We ran DFT-PBE on an In<sub>Al</sub> center in Al1 Cu1 N4 Si2 (I-4, No. 82) (on 1 of 4 sublattice sites) and found that its a-axis length is 4.434 angstrom, its c-axis length is 8.390 angstrom, its average distance from the impurity site to the 4 nearest atoms is 2.119 angstrom and its relative change in mean atomic volume is 2.853 %.